1. single silicon atom on the (110) face of silver: transition-state theory on RPBE with r²SCAN+rVV10's prefactor (remark: the same calculation in r2SCAN+rVV10 missed its lab check on barriers) adatom hop rate per path along the second-easiest diffusion direction at 25 °C 1.2e-06 s⁻¹, adatom hop rate per path along the second-easiest diffusion direction at 100 °C 0.0059 s⁻¹, adatom hop rate per path along the second-easiest diffusion direction at 250 °C 98 s⁻¹, adatom hop rate per path along the second-easiest diffusion direction at 400 °C 21000 s⁻¹
2. perovskite LaLuO3, (110) film at 0% biaxial strain, space group P-1: DFT (PBEsol) (remark: not checked against measurements) wavenumber of the lowest-lying optic mode at the Brillouin-zone centre (20-atom cell, no LO–TO splitting) 76 1/cm, highest optical phonon frequency at q = 0 (20-atom cell, no non-analytical correction) 640 1/cm
3. MgO (Fm-3m), N on O's site next to Sc on Mg's site, charge 0, C4v symmetry, local vibrational mode: the only one, mainly a stretch of Sc-N: DFT (r2SCAN) fraction of the mode's kinetic energy localized on the defect's N atom 0.68, fraction of the mode's kinetic energy on a Sc atom 2.00 Å from the defect's N atom 0.06, angle of the mode eigenvector to a ⟨100⟩ axis at the defect's nitrogen atom 0 degrees
4. dangling bond of O3≡Si• type near the SiO<sub>2</sub>/Si<sub>0.5</sub>Ge<sub>0.5</sub>(001) interface (Si<sub>0.5</sub>Ge<sub>0.5</sub> strained to Si), 3.6 Å into the amorphous SiO2 from interface 2, total charge 0, reaction: Si-H + H′2 → Si-H′ + HH′: RPBE (remark: one path at one site in one model; an end point may not be fully relaxed; the same calculation in HSE06 missed its lab check) forward activation energy 2.18 eV
5. splitting of surface-bound SiClI into surface-bound SiCl and one iodine adatom on the silicon/titanium-terminated (131) face of C54 TiSi<sub>2</sub> (a-axis shortest, c-axis longest): rev-vdW-DF2 (remark: this method missed its lab check; no saddle was found on the path; further bonds break past the saddle) top of the proposed energy profile, referenced to the adsorbed reactant 0.00 eV
6. HCO adsorbed on Mo(321) precovered with 1.2 C6H6 per nm², 1.67 nm² cell: optB88-vdW//rev-vdW-DF2 (remark: the same calculation in rev-vdW-DF2 missed its lab check on clean surfaces) E<sub>form</sub> (ref. CH<sub>4</sub>(g), H<sub>2</sub>O(g), H<sub>2</sub>(g)) 0.15 eV
7. the gas-phase dissociative ionization e⁻ + Ir(iPr-amd)(C2H4) → Ir(iPr-amd) + C2H4⁺ + 2 e⁻, iPr-amd: N,N'-diisopropylacetamidinato: r²SCAN-D4//ωB97X-D3(BJ) (remark: not checked against measurements) thermodynamic threshold energy at 0 K 12.88 eV
8. gaseous SbCl3(SMe2), name: trichloro(dimethyl sulfide)antimony: binary-encounter-Bethe (BEB) theory on G0W0 levels//ωB97X-D3(BJ) (remark: not checked against measurements) k<sub>iz</sub> (Maxwellian, T<sub>e</sub> = 2 eV) 7.2e-16 m³/s, k<sub>iz</sub> (Maxwellian, T<sub>e</sub> = 3 eV) 5.9e-15 m³/s, k<sub>iz</sub> (Maxwellian, T<sub>e</sub> = 5 eV) 3.8e-14 m³/s, k<sub>iz</sub> (Maxwellian, T<sub>e</sub> = 10 eV) 1.9e-13 m³/s